Calculated properties

* SrLaMgTaO6 (Pc), Zr on La's site: r2SCAN with HSE06 band edges (+/0) level relative to the valence band maximum 4.74 eV, (+/0) level's depth below the conduction band minimum 1.06 eV
* monoclinic Ba₂Cu₂O₃(0 0 1) (#12), O-terminated, with Ba beneath, from the bulk band edges: r2SCAN (remark: The ionisation energy lies outside the usual range, so it may be wrong) electron affinity -0.89 eV
* rhombohedral K₂LiAlF₆(0001) (#166), terminated by a half layer of Li, with K beneath and, on the other side, terminated by a half layer of Li, with KF₃ beneath: r2SCAN avg. surface energy γ_s 0.58 J m⁻², energy of occupied surface states above the valence band maximum 0.48 eV, mean tensile surface stress averaged over in-plane directions -0.3 N/m
* wadsleyite (dimagnesium silicate) (#74), (0 0 1) surface plane, terminated by a half layer of Mg₂O₈, with Mg beneath: r2SCAN energy of occupied surface states above the valence band maximum 1.51 eV, unoccupied surface-state position below the conduction band edge 1.53 eV, scalar surface stress ½ Tr f (positive if tensile) 1.0 N/m
* trigonal PbLa₂Br₂ (#164): r2SCAN+rVV10 energy of exfoliation 13.7 meV/Å², exfoliation energy E_exf 50 meV/atom, monolayer E_vac − E_VBM 4.23 eV
* HfTi3C4 (Pm-3m): r2SCAN electronic density of states N(E_F) with SO coupling 0.11 per eV per atom, cohesive energy including spin-orbit coupling 7.26 eV per atom
* monoclinic YCu₂O₄(1 1 1) (#15), Cu-terminated, with O beneath, from the bulk band edges: r2SCAN electron affinity 4.43 eV
* monoclinic BaVO₂(AsO₄) (#14), (0 1 0) surface plane, O-terminated, with Ba beneath, from the bulk band edges: r2SCAN valence band maximum below the vacuum level 6.89 eV
* monoclinic ordered Hf₀.₅Zr₀.₅O₂ (#7), Y at the Hf position neighboring Ga at the Hf position (YHf–GaHf), ordered alloy: HSE06 (remark: the host may rearrange around Ga_Hf–Y_Hf(0)) (0/-) level relative to the valence band maximum 1.03 eV, (0/-) level's depth below the conduction band minimum 4.56 eV
* MgO (Fm-3m), B on Mg's site next to F on O's site: HSE06 (remark: B_Mg–F_O can rearrange into a lower defect) binding energy for B_Mg[+] + F_O[+] → (B_Mg-F_O)[2+] (energy cost of separating the pair) 0.36 eV, binding energy for B_Mg[0] + F_O[+] → (B_Mg-F_O)[+] (energy cost of separating the pair) 0.85 eV, binding energy for B_Mg[-] + F_O[+] → (B_Mg-F_O)[0] (energy cost of separating the pair) 1.53 eV
* rhombohedral lithium metatantalate, Mnᵢ diffusion, charge state +3, unpaired electrons: 4: r2SCAN migration barrier within the (0 0 1) plane 1.74 eV, upper-bound estimate of the three-dimensional migration energy barrier 2.39 eV
* cubic gallium(III) arsenide, Ga monovacancy neighboring Se at the As position (VGa–SeAs): HSE06 (remark: shallow levels aren't counted) highest stable charge state 0 e, q_min (most negative stable charge) -2 e
* cubic zinc(II) selenide, Zn monovacancy neighboring N at the Se position (VZn–NSe): HSE06 (remark: the host may rearrange around N_Se–v_Zn(+1); N_Se–v_Zn can rearrange into a lower defect; the host may rearrange around v_Zn(+1)) binding energy for p-type limit, E_F = E_v (energy cost of separating the pair) 1.59 eV
* tetragonal BaGe₂P₂ (#105), As at the P position (AsP), at the chemical potential limit most favorable to the defect: r2SCAN with HSE06 band edges E_form (E_F at midgap) 0.07 eV
* rock-salt niobium mononitride, dilute Hf at the Nb position (HfNb): r2SCAN (remark: with a chemical potential of -0.69 eV for the replaced atom) impurity solution energy relative to its pure element -2.46 eV
* trigonal Y₂ScN₃ (#164), Zr at the Y position (ZrY), at the chemical potential limit most favorable to the defect: r2SCAN with HSE06 band edges (remark: further charges may be stable; Its formation energy is below zero at every Fermi level, so either the crystal takes up this defect in bulk, or a competing phase that would limit it isn't listed) E_form (E_F at midgap) -0.84 eV